Simulation summary

Within PBEsol on rescaled r²SCAN geometries, a freestanding [111]-oriented nanowire, 1.18 nm in diameter, of AlPt (P213, No. 198) (64 atoms per unit cell, composition Al32Pt32, T = 300 K, transport along the wire axis) (remark: not checked against measurements; the k-mesh may miscount a channel) is found to have a G_ball (ΔEF = -0.2 eV) of 2.84 G₀, a G_ball (ΔEF = -0.1 eV) of 3.07 G₀, a G_ball (ΔEF = +0.1 eV) of 2.63 G₀ and a G_ball (ΔEF = +0.2 eV) of 2.59 G₀.
A freestanding [110]-oriented nanowire, 1.28 nm in diameter, of Al (Fm-3m, No. 225) (23-atom repeat unit, axial transport at 300 K) was studied in RPBE on rescaled r²SCAN geometries (remark: not checked against measurements), where its ballistic conductance Gb equals 23.8 G₀, its ballistic conductance per unit cross-sectional area equals 1.38 ×10¹⁵ S/m², its ballistic conductance per area normalized to the bulk value equals 0.954 and its fraction of bulk conductivity at the same constant scattering time equals 0.794.
A freestanding [110]-oriented nanowire, 0.8 nm in diameter, of Al2Cu (I4/mcm, No. 140) (30 atoms per unit cell, composition Al20Cu10, T = 300 K, transport along the wire axis) was studied in r2SCAN meta-GGA (remark: not checked against measurements), where its ballistic conductance Gb equals 3.92 G₀, its ballistic conductance per unit cross-sectional area equals 0.598 ×10¹⁵ S/m², its ballistic conductance per area normalized to the bulk value equals 0.683 and its fraction of bulk conductivity at the same constant scattering time equals 0.295.
Within r2SCAN meta-GGA, a free-standing 0.87 nm diameter [100] nanowire of Ag (Fm-3m) (14 atoms per repeat, 300 K, current along the wire) (remark: not checked against measurements) is found to have a ballistic conductance Gb of 6.95 G₀, a ballistic conductance per unit cross-sectional area of 0.913 ×10¹⁵ S/m², a ballistic conductance per area normalized to the bulk value of 1.07 and a fraction of bulk conductivity at the same constant scattering time of 0.780.
A free-standing 0.77 nm diameter [001] nanowire of WSi2 (I4/mmm) (27 atoms per repeat, as W9Si18, 300 K, current along the wire) was studied in PBEsol + non-self-consistent spin-orbit coupling on rescaled r²SCAN geometries (remark: not checked against measurements; the k-mesh may miscount a channel; run without spin, though it may be magnetic), where its G_ball (ΔEF = -0.2 eV) equals 4.93 G₀, its G_ball (ΔEF = -0.1 eV) equals 7.13 G₀, its G_ball (ΔEF = +0.1 eV) equals 4.79 G₀ and its G_ball (ΔEF = +0.2 eV) equals 4.18 G₀.
Within RPBE on rescaled r²SCAN geometries, a freestanding [111]-oriented nanowire, 1.31 nm in diameter, of ScAl3 (Pm-3m, No. 221) (56 atoms per unit cell, composition Al42Sc14, T = 300 K, transport along the wire axis) (remark: not checked against measurements) is found to have a ballistic conductance Gb of 3.53 G₀, a ballistic conductance per unit cross-sectional area of 0.198 ×10¹⁵ S/m², a ballistic conductance per area normalized to the bulk value of 0.370 and a fraction of bulk conductivity at the same constant scattering time of 0.102.
Within GGA-PBEsol, a freestanding [111]-oriented nanowire, 0.44 nm in diameter, of Pt (Fm-3m, No. 225) (7-atom repeat unit, axial transport at 300 K) (remark: not checked against measurements) is found to have a G_ball (ΔEF = -0.2 eV) of 1.99 G₀, a G_ball (ΔEF = -0.1 eV) of 2.46 G₀, a G_ball (ΔEF = +0.1 eV) of 2.03 G₀ and a G_ball (ΔEF = +0.2 eV) of 1.58 G₀.
A freestanding [111]-oriented nanowire, 0.56 nm in diameter, of Co (Fm-3m, No. 225) (14-atom repeat unit, axial transport at 300 K) was studied in GGA-PBEsol (remark: not checked against measurements; a lower magnetic state may have been missed; very sensitive to the Fermi level), where its ballistic conductance Gb equals 1.93 G₀, its ballistic conductance per unit cross-sectional area equals 0.616 ×10¹⁵ S/m², its ballistic conductance per area normalized to the bulk value equals 0.377, its fraction of bulk conductivity at the same constant scattering time equals 0.282 and its majority-spin ballistic conductance fraction G_maj/(G_maj + G_min) equals 40 %.
Within r2SCAN meta-GGA, a freestanding [111]-oriented nanowire, 0.48 nm in diameter, of Cu (Fm-3m, No. 225) (10-atom repeat unit, axial transport at 300 K) (remark: not checked against measurements; partly reconstructed from the ideal cut) is found to have a G_ball (ΔEF = -0.2 eV) of 2.94 G₀, a G_ball (ΔEF = -0.1 eV) of 2.99 G₀, a G_ball (ΔEF = +0.1 eV) of 3.00 G₀ and a G_ball (ΔEF = +0.2 eV) of 2.99 G₀.
Within PBEsol on rescaled r²SCAN geometries, a freestanding [10-10]-oriented nanowire, 0.46 nm in diameter, of WC (P-6m2, No. 187) (8 atoms per unit cell, composition W4C4, T = 300 K, transport along the wire axis) (remark: not checked against measurements; partly reconstructed from the ideal cut; gapped, so only thermal carriers conduct and the value is very unsure) is found to have a ballistic conductance Gb of 0.0012 G₀, a ballistic conductance per unit cross-sectional area of 0.0005 ×10¹⁵ S/m², a ballistic conductance per area normalized to the bulk value of 0.0018 and a fraction of bulk conductivity at the same constant scattering time of 0.0005.
Within r2SCAN meta-GGA, a free-standing 0.84 nm diameter [100] nanowire of RhSi (P213) (20 atoms per repeat, as Rh10Si10, 300 K, current along the wire) (remark: not checked against measurements) is found to have a G_ball (ΔEF = -0.2 eV) of 2.82 G₀, a G_ball (ΔEF = -0.1 eV) of 1.72 G₀, a G_ball (ΔEF = +0.1 eV) of 2.14 G₀ and a G_ball (ΔEF = +0.2 eV) of 2.59 G₀.
Within PBEsol on rescaled r²SCAN geometries, a freestanding [100]-oriented nanowire, 1.2 nm in diameter, of CoSi2 (Fm-3m, No. 225) (48 atoms per unit cell, composition Co16Si32, T = 300 K, transport along the wire axis) (remark: not checked against measurements; functionals differ widely on its moments; its moments gain little, and may vanish with more k-points) is found to have a ballistic conductance Gb of 4.18 G₀, a ballistic conductance per unit cross-sectional area of 0.287 ×10¹⁵ S/m², a ballistic conductance per area normalized to the bulk value of 0.356 and a fraction of bulk conductivity at the same constant scattering time of 0.118.
A free-standing 0.62 nm diameter [100] nanowire of W (Im-3m) (6 atoms per repeat, 300 K, current along the wire) was studied in PBEsol on rescaled r²SCAN geometries (remark: not checked against measurements; very sensitive to the Fermi level), where its ballistic conductance Gb equals 5.25 G₀, its ballistic conductance per unit cross-sectional area equals 1.36 ×10¹⁵ S/m², its ballistic conductance per area normalized to the bulk value equals 1.37 and its fraction of bulk conductivity at the same constant scattering time equals 0.686.
Within PBEsol on rescaled r²SCAN geometries, a freestanding [100]-oriented nanowire, 0.96 nm in diameter, of AlIr (Pm-3m, No. 221) (16 atoms per unit cell, composition Al8Ir8, T = 300 K, transport along the wire axis) (remark: not checked against measurements) is found to have a ballistic conductance Gb of 8.16 G₀, a ballistic conductance per unit cross-sectional area of 0.883 ×10¹⁵ S/m², a ballistic conductance per area normalized to the bulk value of 2.58 and a fraction of bulk conductivity at the same constant scattering time of 2.07.
A freestanding [100]-oriented nanowire, 1.47 nm in diameter, of AlRu (Pm-3m, No. 221) (38 atoms per unit cell, composition Al19Ru19, T = 300 K, transport along the wire axis) was studied in PBEsol + non-self-consistent spin-orbit coupling on rescaled r²SCAN geometries (remark: not checked against measurements; functionals differ widely on its moments; the k-mesh may miscount a channel), where its ballistic conductance Gb equals 21.4 G₀, its ballistic conductance per unit cross-sectional area equals 0.987 ×10¹⁵ S/m², its ballistic conductance per area normalized to the bulk value equals 0.780 and its fraction of bulk conductivity at the same constant scattering time equals 0.445.
A freestanding [111]-oriented nanowire, 0.42 nm in diameter, of AlMo3 (Pm-3n, No. 223) (8 atoms per unit cell, composition Al2Mo6, T = 300 K, transport along the wire axis) was studied in RPBE on rescaled r²SCAN geometries (remark: not checked against measurements; partly reconstructed from the ideal cut; functionals differ widely on its moments; its moments gain little, and may vanish with more k-points), where its G_ball (ΔEF = -0.2 eV) equals 1.03 G₀, its G_ball (ΔEF = -0.1 eV) equals 0.811 G₀, its G_ball (ΔEF = +0.1 eV) equals 0.811 G₀ and its G_ball (ΔEF = +0.2 eV) equals 1.27 G₀.
A freestanding [111]-oriented nanowire, 0.44 nm in diameter, of Ir (Fm-3m, No. 225) (7-atom repeat unit, axial transport at 300 K) was studied in PBEsol on rescaled r²SCAN geometries (remark: not checked against measurements; gapped, so only thermal carriers conduct and the value is very unsure; another spin state competes), where its ballistic conductance Gb equals 0.353 G₀, its ballistic conductance per unit cross-sectional area equals 0.184 ×10¹⁵ S/m², its ballistic conductance per area normalized to the bulk value equals 0.0956, its fraction of bulk conductivity at the same constant scattering time equals 0.0091 and its majority-spin ballistic conductance fraction G_maj/(G_maj + G_min) equals 24 %.
Within RPBE on rescaled r²SCAN geometries, a free-standing 0.92 nm diameter [2-1-10] nanowire of TaN (P-6m2) (18 atoms per repeat, as Ta9N9, 300 K, current along the wire) (remark: not checked against measurements; functionals differ widely on its moments; another spin state competes) is found to have a G_ball (ΔEF = -0.2 eV) of 4.77 G₀, a G_ball (ΔEF = -0.1 eV) of 4.50 G₀, a G_ball (ΔEF = +0.1 eV) of 4.91 G₀ and a G_ball (ΔEF = +0.2 eV) of 4.65 G₀.
A freestanding [110]-oriented nanowire, 0.95 nm in diameter, of MoSi2 (I4/mmm, No. 139) (24 atoms per unit cell, composition Mo8Si16, T = 300 K, transport along the wire axis) was studied in PBEsol + non-self-consistent spin-orbit coupling on rescaled r²SCAN geometries (remark: not checked against measurements; partly reconstructed from the ideal cut; functionals differ widely on its moments; the k-mesh may miscount a channel), where its ballistic conductance Gb equals 3.83 G₀, its ballistic conductance per unit cross-sectional area equals 0.421 ×10¹⁵ S/m², its ballistic conductance per area normalized to the bulk value equals 3.48 and its fraction of bulk conductivity at the same constant scattering time equals 1.31.
Within RPBE on rescaled r²SCAN geometries, a freestanding [110]-oriented nanowire, 0.96 nm in diameter, of Rh (Fm-3m, No. 225) (14-atom repeat unit, axial transport at 300 K) (remark: not checked against measurements; functionals differ widely on its moments) is found to have a ballistic conductance Gb of 15.5 G₀, a ballistic conductance per unit cross-sectional area of 1.63 ×10¹⁵ S/m², a ballistic conductance per area normalized to the bulk value of 0.722, a fraction of bulk conductivity at the same constant scattering time of 0.470 and a majority-spin ballistic conductance fraction G_maj/(G_maj + G_min) of 46 %.
Within PBEsol on rescaled r²SCAN geometries, a freestanding [100]-oriented nanowire, 0.8 nm in diameter, of Mo2N (I41/amd, No. 141) (18 atoms per unit cell, composition Mo12N6, T = 300 K, transport along the wire axis) (remark: not checked against measurements; partly reconstructed from the ideal cut) is found to have a ballistic conductance Gb of 4.43 G₀, a ballistic conductance per unit cross-sectional area of 0.687 ×10¹⁵ S/m², a ballistic conductance per area normalized to the bulk value of 0.720 and a fraction of bulk conductivity at the same constant scattering time of 0.786.
Within RPBE on rescaled r²SCAN geometries, a free-standing 0.44 nm diameter [010] nanowire of TiSi2 (Fddd) (with a the shortest axis and c the longest, 9 atoms per repeat, as Ti3Si6, 300 K, current along the wire) (remark: not checked against measurements; partly reconstructed from the ideal cut; gapped, so only thermal carriers conduct and the value is very unsure) is found to have a ballistic conductance Gb of 0.0005 G₀, a ballistic conductance per unit cross-sectional area of 0.0003 ×10¹⁵ S/m², a ballistic conductance per area normalized to the bulk value of 0.0004 and a fraction of bulk conductivity at the same constant scattering time of 0.0001.
Within r2SCAN meta-GGA, a freestanding [100]-oriented nanowire, 1.21 nm in diameter, of CoSi (P213, No. 198) (48 atoms per unit cell, composition Co24Si24, T = 300 K, transport along the wire axis) (remark: not checked against measurements; magnetic here, unlike the bulk, perhaps spuriously; functionals differ widely on its moments; the k-mesh may miscount a channel) is found to have a ballistic conductance Gb of 1.66 G₀, a ballistic conductance per unit cross-sectional area of 0.112 ×10¹⁵ S/m², a ballistic conductance per area normalized to the bulk value of 1.70, a fraction of bulk conductivity at the same constant scattering time of 0.856 and a majority-spin ballistic conductance fraction G_maj/(G_maj + G_min) of 41 %.
Within RPBE on rescaled r²SCAN geometries, a freestanding [110]-oriented nanowire, 1.09 nm in diameter, of Ta (Im-3m, No. 229) (24-atom repeat unit, axial transport at 300 K) (remark: not checked against measurements; functionals differ widely on its moments) is found to have a ballistic conductance Gb of 12.2 G₀, a ballistic conductance per unit cross-sectional area of 1.00 ×10¹⁵ S/m², a ballistic conductance per area normalized to the bulk value of 0.594 and a fraction of bulk conductivity at the same constant scattering time of 0.329.